Computed values

Within r²SCAN, Hf2(PO4)2(SO4) (Cc) is found to have a conduction-band density-of-states effective mass of 8.8 m_e, a CB effective density of states at 300 K of 6.5e+20 per cm³, an energy offset of the second conduction band from the first of 0.00 eV, an effective mass (holes) of 6.3 m_e, a hole density-of-states effective mass of 8.7 m_e and an effective density of states in the valence band at 300 K of 6.4e+20 per cm³.

Within r²SCAN, Ba3Ta6Si4O26 (P-62m) is found to have a conduction-band density-of-states effective mass of 3.3 m_e, a CB effective density of states at 300 K of 1.5e+20 per cm³, an energy offset of the second conduction band from the first of 0.23 eV, an effective mass (holes) of 7.7 m_e, a hole density-of-states effective mass of 14 m_e and an effective density of states in the valence band at 300 K of 1.3e+21 per cm³.

Within r2SCAN+U, Sr8MgMn6O20 (P1) is found to have a conduction-band density-of-states effective mass of 6.1 m_e, a CB effective density of states at 300 K of 3.8e+20 per cm³, a separation between the lowest conduction band and the next one of the same spin of 0.07 eV, a hole density-of-states effective mass of 14 m_e, an effective density of states in the valence band at 300 K of 1.3e+21 per cm³ and a splitting between the top valence band and the next same-spin band of 0.20 eV.

RbCuNb3Cl9 (P-1) was studied in r²SCAN, where its conduction-band density-of-states effective mass equals 16 m_e, its CB effective density of states at 300 K equals 1.6e+21 per cm³, its energy offset of the second conduction band from the first equals 0.00 eV, its effective mass (holes) equals 33 m_e, its hole density-of-states effective mass equals 15 m_e and its effective density of states in the valence band at 300 K equals 1.4e+21 per cm³.

Within r2SCAN+rVV10, Cs$_{3}$MnZr$_{7}$Cl$_{20}$ (R-3c, no. 167) is found to have a conduction-band density-of-states effective mass of 18 m_e, a CB effective density of states at 300 K of 1.9e+21 per cm³, an energy offset of the second conduction band from the first of 0.00 eV, an effective mass (holes) of 3.0 m_e, a hole density-of-states effective mass of 4.6 m_e and an effective density of states in the valence band at 300 K of 2.5e+20 per cm³.

Within r²SCAN, NaLi$_{3}$Pb$_{2}$O$_{6}$ (C2/m, no. 12) is found to have a conduction-band density-of-states effective mass of 0.38 m_e, a CB effective density of states at 300 K of 6e+18 per cm³, an energy offset of the second conduction band from the first of 2.44 eV, an effective mass (holes) of 3.0 m_e, a hole density-of-states effective mass of 7.8 m_e and an effective density of states in the valence band at 300 K of 5.5e+20 per cm³.

Ge$_{5}$Si$_{11}$ (Cm, no. 8) was studied in r²SCAN, where its conduction-band density-of-states effective mass equals 1.2 m_e, its CB effective density of states at 300 K equals 3.3e+19 per cm³, its energy offset of the second conduction band from the first equals 0.02 eV, its effective mass (holes) equals 0.29 m_e, its hole density-of-states effective mass equals 0.59 m_e and its effective density of states in the valence band at 300 K equals 1.1e+19 per cm³.

C$_{13}$H$_{22}$O (P2$_{1}$, no. 4) was studied in r2SCAN+rVV10, where its conduction-band density-of-states effective mass equals 9.3 m_e, its CB effective density of states at 300 K equals 7.2e+20 per cm³, its energy offset of the second conduction band from the first equals 0.33 eV, its effective mass (holes) equals 8.8 m_e, its hole density-of-states effective mass equals 9.8 m_e and its effective density of states in the valence band at 300 K equals 7.7e+20 per cm³.

AgPuF6 (R-3, rhombohedral) was studied in r²SCAN, where its conduction-band density-of-states effective mass equals 40 m_e, its CB effective density of states at 300 K equals 6.4e+21 per cm³, its separation between the lowest conduction band and the next one of the same spin equals 0.40 eV, its spin splitting between the conduction band edges equals 0.43 eV, its effective mass (holes) equals 12 m_e and its hole density-of-states effective mass equals 11 m_e.

Within r2SCAN+U, Cs$_{3}$TlNi$_{2}$F$_{9}$ (P-3m1, no. 164) is found to have a conduction-band density-of-states effective mass of 0.89 m_e, a CB effective density of states at 300 K of 2.1e+19 per cm³, a separation between the lowest conduction band and the next one of the same spin of 3.57 eV, an effective mass (holes) of 11 m_e, a hole density-of-states effective mass of 11 m_e and an effective density of states in the valence band at 300 K of 9.1e+20 per cm³.

Within r²SCAN, olivine-type LiCdPO$_{4}$ is found to have a conduction-band density-of-states effective mass of 0.47 m_e, a CB effective density of states at 300 K of 8.1e+18 per cm³, an energy offset of the second conduction band from the first of 1.32 eV, an effective mass (holes) of 3.2 m_e, a hole density-of-states effective mass of 7.1 m_e and an effective density of states in the valence band at 300 K of 4.8e+20 per cm³.

K3B6O10Cl (R3m) was studied in r²SCAN, where its conduction-band density-of-states effective mass equals 0.54 m_e, its CB effective density of states at 300 K equals 1e+19 per cm³, its energy offset of the second conduction band from the first equals 1.29 eV, its effective mass (holes) equals 38 m_e, its hole density-of-states effective mass equals 19 m_e and its effective density of states in the valence band at 300 K equals 2e+21 per cm³.

C$_{12}$H$_{10}$CuN$_{4}$O$_{4}$ (P2$_{1}$/c, no. 14) was studied in r2SCAN+rVV10, where its conduction-band density-of-states effective mass equals 20 m_e, its CB effective density of states at 300 K equals 2.3e+21 per cm³, its separation between the lowest conduction band and the next one of the same spin equals 0.00 eV, its spin splitting between the conduction band edges equals 0.83 eV, its effective mass (holes) equals 11 m_e and its hole density-of-states effective mass equals 4.0 m_e.

Within r2SCAN+rVV10, SrAg$_{2}$PbCl$_{6}$ (R-3, no. 148) is found to have a conduction-band density-of-states effective mass of 0.99 m_e, a CB effective density of states at 300 K of 2.5e+19 per cm³, an energy offset of the second conduction band from the first of 0.60 eV, an effective mass (holes) of 4.5 m_e, a hole density-of-states effective mass of 10 m_e and an effective density of states in the valence band at 300 K of 8.1e+20 per cm³.

K$_{2}$SrBr$_{4}$ (Pbam, no. 55) was studied in r2SCAN+rVV10, where its conduction-band density-of-states effective mass equals 0.39 m_e, its CB effective density of states at 300 K equals 6.1e+18 per cm³, its energy offset of the second conduction band from the first equals 0.65 eV, its effective mass (holes) equals 2.8 m_e, its hole density-of-states effective mass equals 2.8 m_e and its effective density of states in the valence band at 300 K equals 1.2e+20 per cm³.

Within r2SCAN+rVV10, TlInBrCl (R3m, no. 160) is found to have a conduction-band density-of-states effective mass of 1.2 m_e, a CB effective density of states at 300 K of 3.3e+19 per cm³, an energy offset of the second conduction band from the first of 1.71 eV, an effective mass (holes) of 0.40 m_e, a hole density-of-states effective mass of 0.42 m_e and an effective density of states in the valence band at 300 K of 6.9e+18 per cm³.

SrZnUO$_{5}$ (C2/c, no. 15) was studied in r²SCAN, where its conduction-band density-of-states effective mass equals 38 m_e, its CB effective density of states at 300 K equals 6e+21 per cm³, its energy offset of the second conduction band from the first equals 0.00 eV, its effective mass (holes) equals 1.5 m_e, its hole density-of-states effective mass equals 2.1 m_e and its effective density of states in the valence band at 300 K equals 7.4e+19 per cm³.

C$_{5}$H$_{15}$NO$_{6}$P$_{2}$ (P-1, no. 2) was studied in r2SCAN+rVV10, where its conduction-band density-of-states effective mass equals 0.80 m_e, its CB effective density of states at 300 K equals 1.8e+19 per cm³, its energy offset of the second conduction band from the first equals 0.65 eV, its effective mass (holes) equals 42 m_e, its hole density-of-states effective mass equals 16 m_e and its effective density of states in the valence band at 300 K equals 1.6e+21 per cm³.

Within r2SCAN+rVV10, Cs$_{2}$HgSiCl$_{6}$ (Fm-3m, no. 225) is found to have a conduction-band density-of-states effective mass of 1.2 m_e, a CB effective density of states at 300 K of 3.2e+19 per cm³, an energy offset of the second conduction band from the first of 2.63 eV, an effective mass (holes) of 0.96 m_e, a hole density-of-states effective mass of 4.0 m_e and an effective density of states in the valence band at 300 K of 2e+20 per cm³.

MnSc$_{2}$Se$_{2}$S$_{2}$ (Cm, no. 8) was studied in r²SCAN, where its conduction-band density-of-states effective mass equals 1.3 m_e, its CB effective density of states at 300 K equals 3.9e+19 per cm³, its separation between the lowest conduction band and the next one of the same spin equals 0.26 eV, its effective mass (holes) equals 0.53 m_e, its hole density-of-states effective mass equals 0.65 m_e and its effective density of states in the valence band at 300 K equals 1.3e+19 per cm³.

Within r²SCAN, MgGaAlO$_{4}$ (Imma, no. 74) is found to have a conduction-band density-of-states effective mass of 0.35 m_e, a CB effective density of states at 300 K of 5.2e+18 per cm³, an energy offset of the second conduction band from the first of 2.14 eV, an effective mass (holes) of 1.8 m_e, a hole density-of-states effective mass of 4.4 m_e and an effective density of states in the valence band at 300 K of 2.3e+20 per cm³.

TlInSnCl6 (P312) was studied in r2SCAN+rVV10, where its conduction-band density-of-states effective mass equals 1.5 m_e, its CB effective density of states at 300 K equals 4.5e+19 per cm³, its energy offset of the second conduction band from the first equals 1.16 eV, its effective mass (holes) equals 4.7 m_e, its hole density-of-states effective mass equals 4.1 m_e and its effective density of states in the valence band at 300 K equals 2.1e+20 per cm³.

K2LiGeBr5 (Cmc21) was studied in r2SCAN+rVV10, where its conduction-band density-of-states effective mass equals 1.8 m_e, its CB effective density of states at 300 K equals 6.3e+19 per cm³, its energy offset of the second conduction band from the first equals 0.07 eV, its effective mass (holes) equals 1.1 m_e, its hole density-of-states effective mass equals 1.6 m_e and its effective density of states in the valence band at 300 K equals 5.3e+19 per cm³.

Within r2SCAN+rVV10, KNa$_{2}$DyCl$_{6}$ (R3, no. 146) is found to have a conduction-band density-of-states effective mass of 18 m_e, a CB effective density of states at 300 K of 1.9e+21 per cm³, an energy offset of the second conduction band from the first of 0.01 eV, an effective mass (holes) of 20 m_e, a hole density-of-states effective mass of 24 m_e and an effective density of states in the valence band at 300 K of 3e+21 per cm³.

Within r2SCAN+U+rVV10, RbBa$_{2}$MnCl$_{8}$ (P-1, no. 2) is found to have a conduction-band density-of-states effective mass of 6.3 m_e, a CB effective density of states at 300 K of 4e+20 per cm³, a separation between the lowest conduction band and the next one of the same spin of 4.55 eV, a spin splitting between the conduction band edges of 2.51 eV, an effective mass (holes) of 4.3 m_e and a hole density-of-states effective mass of 4.6 m_e.

Within r2SCAN+U, Li$_{3}$Mn$_{3}$CrO$_{8}$ (C2/m, no. 12) is found to have a conduction-band density-of-states effective mass of 5.4 m_e, a CB effective density of states at 300 K of 3.2e+20 per cm³, a separation between the lowest conduction band and the next one of the same spin of 0.45 eV, an effective mass (holes) of 6.8 m_e, a hole density-of-states effective mass of 13 m_e and an effective density of states in the valence band at 300 K of 1.2e+21 per cm³.

KGa(SeO3)2 (Pnma) was studied in r²SCAN, where its conduction-band density-of-states effective mass equals 0.51 m_e, its CB effective density of states at 300 K equals 9.1e+18 per cm³, its energy offset of the second conduction band from the first equals 0.41 eV, its effective mass (holes) equals 3.5 m_e, its hole density-of-states effective mass equals 4.0 m_e and its effective density of states in the valence band at 300 K equals 2e+20 per cm³.

Within r2SCAN+U, HfV$_{2}$O$_{6}$ (C2/m, no. 12) is found to have a conduction-band density-of-states effective mass of 6.9 m_e, a CB effective density of states at 300 K of 4.5e+20 per cm³, a separation between the lowest conduction band and the next one of the same spin of 0.05 eV, an effective mass (holes) of 5.6 m_e, a hole density-of-states effective mass of 8.7 m_e and an effective density of states in the valence band at 300 K of 6.4e+20 per cm³.

Within r2SCAN+rVV10, Tl$_{3}$Np$_{2}$PuSe$_{6}$ (C2/m, no. 12) is found to have a conduction-band density-of-states effective mass of 5.1 m_e, a CB effective density of states at 300 K of 2.9e+20 per cm³, a separation between the lowest conduction band and the next one of the same spin of 0.07 eV, an effective mass (holes) of 1.0 m_e, a hole density-of-states effective mass of 1.5 m_e and an effective density of states in the valence band at 300 K of 4.8e+19 per cm³.

Within r²SCAN, LiTaO$_{3}$ (Pnma, no. 62) is found to have a conduction-band density-of-states effective mass of 1.3 m_e, a CB effective density of states at 300 K of 3.7e+19 per cm³, an energy offset of the second conduction band from the first of 0.00 eV, an effective mass (holes) of 3.0 m_e, a hole density-of-states effective mass of 12 m_e and an effective density of states in the valence band at 300 K of 1e+21 per cm³.

Within r²SCAN, La$_{4}$Au$_{2}$O$_{9}$ (Pbcn, no. 60) is found to have a conduction-band density-of-states effective mass of 2.6 m_e, a CB effective density of states at 300 K of 1e+20 per cm³, an energy offset of the second conduction band from the first of 0.01 eV, an effective mass (holes) of 3.2 m_e, a hole density-of-states effective mass of 4.6 m_e and an effective density of states in the valence band at 300 K of 2.5e+20 per cm³.

Within r²SCAN, NaBaNiH$_{3}$ (P6$_{3}$/mmc, no. 194) is found to have a conduction-band density-of-states effective mass of 1.1 m_e, a CB effective density of states at 300 K of 3e+19 per cm³, an energy offset of the second conduction band from the first of 0.00 eV, an effective mass (holes) of 2.4 m_e, a hole density-of-states effective mass of 4.1 m_e and an effective density of states in the valence band at 300 K of 2.1e+20 per cm³.